Calculated properties

Crystal & Space group & Case & Theory & Remark & Result \\
\hline
L12 TiPd3 & - & biaxial ε∥ = -0.75%, (111) plane & HSE06 & - & mean Fermi velocity 3.195 10⁵ m/s; energy relative to the unstrained cell 2.093 meV/atom; mean in-plane stress, positive in tension -3.078 GPa \\
Sr2OsGa & R3m & - & HSE06 & doubtful & mean Fermi velocity 4.168 10⁵ m/s \\
AgCuIn2 & Amm2 & - & PBEsol & doubtful & mean Fermi velocity 11.60 10⁵ m/s \\
Li3Te & Pm-3m & with the lattice vectors of Ag3Te & r²SCAN & doubtful & mean Fermi velocity 7.437 10⁵ m/s \\
TiBiS2 & P-6m2 & [11-20]–[0001] shear strain: +1.8% & r²SCAN & doubtful & mean Fermi velocity 7.145 10⁵ m/s \\
LaBr2 & R3m & - & optB88-vdW & - & mean Fermi velocity 1.003 10⁵ m/s \\
L12 trititanium aluminide & - & - & r2SCAN-L & doubtful & mean Fermi velocity 1.677 10⁵ m/s \\
tantalum diantimonide & I4/mmm & - & PBEsol & doubtful & mean Fermi velocity 7.413 10⁵ m/s \\
LuCoC2 & Amm2 & [001]–[010] shear strain: +1.5% & PBEsol & doubtful & mean Fermi velocity 2.512 10⁵ m/s \\
MgZr3 & I4/mmm & biaxial ε∥ = +1.5%, (001) plane & r2SCAN+D3(BJ) & doubtful & mean Fermi velocity 2.385 10⁵ m/s \\
aluminum & I4/mmm & - & vdW-DF3-opt1 & doubtful & mean Fermi velocity 14.76 10⁵ m/s \\
LiCu3 & Pm-3m & [110]–[001] shear strain: +2.4% & LAK & doubtful & mean Fermi velocity 7.789 10⁵ m/s \\
hcp cobalt & P63/mmc & uniaxial [1-100] strain of +2% & LDA & doubtful & mean Fermi velocity 3.595 10⁵ m/s \\
Y2NiMg & P4/mmm & with the lattice vectors of Y2NiZn & HSE06 & doubtful & mean Fermi velocity 5.510 10⁵ m/s \\
ZrIr2Ga & P4/mmm & - & LAK & doubtful & mean Fermi velocity 6.217 10⁵ m/s \\
IrPt2Pd & P4/mmm & with the lattice vectors of CoPt2Pd & r2SCAN+rVV10 & - & mean Fermi velocity 3.226 10⁵ m/s \\
RuCu3 & P-6m2 & - & r2SCAN+SOC & doubtful & mean Fermi velocity 4.545 10⁵ m/s \\
Mg2In & I4/mmm & - & HSE06 & - & mean Fermi velocity 12.42 10⁵ m/s \\
Au3Li & P4/mmm & - & PBEsol & doubtful & mean Fermi velocity 10.04 10⁵ m/s \\
NiAs-type ScTe & P63/mmc & +2% uniaxial strain along [1-100], other dimensions held & HSE06 & doubtful & mean Fermi velocity 4.561 10⁵ m/s \\
RuPtGa2 & Fm-3m & - & HISS & doubtful & mean Fermi velocity 5.038 10⁵ m/s \\
CaLaCoCu & Amm2 & - & PBEsol & doubtful & mean Fermi velocity 2.982 10⁵ m/s \\
NiCuAl2 & R3m & - & PBEsol & doubtful & mean Fermi velocity 6.001 10⁵ m/s \\
AgAl3 & Pmmm & - & HSEsol & doubtful & mean Fermi velocity 12.99 10⁵ m/s \\